Computed values

compound  symmetry  method  magnetic moment per atom [μ_B/atom]
Ba2 F1 In1 O3  P4/nmm  DFT (r2SCAN)  0.0